Calculated properties

Q: What does PET-MAD-S 1.6+D3(BJ) (machine-learned potential) give for SrMgZn2HF7 in Amm2 (remark: doubtful: the cell and its end members may not have kept one structure)?
A: The alloy formation enthalpy from the Cmmm parent compounds SrMgZn2F8 and SrMgZn2H8 is -5.376 meV/atom.

Task: estimate the PBEsol result for SrMgZn2H7F in Amm2, orthorhombic (remark: doubtful: the cell and its end members may not have kept one structure).
Answer: alloy formation enthalpy from the Cmmm parent compounds SrMgZn2F8 and SrMgZn2H8 -10.22 meV/atom